the cesium europium manganese oxide CsEuMnO3 [Cmcm, #63] was studied in r²SCAN+U, where its Cs 5p electron count per atom (filled states) equals 5.9, its centroid of the occupied Cs 5p PDOS (E_VBM = 0) equals -9.12 eV, its Eu 5d electron count per atom (filled states) equals 1.2, its centroid of the occupied Eu 5d PDOS (E_VBM = 0) equals -3.63 eV, its Eu 4f electron count per atom (filled states) equals 6.4 and its centroid of the occupied Eu 4f PDOS (E_VBM = 0) equals -1.04 eV.
Within r²SCAN+rVV10, the zinc antimonide Zn3Sb2 [C2/m, #12] is found to have a volume of 24.7 Å³ per atom.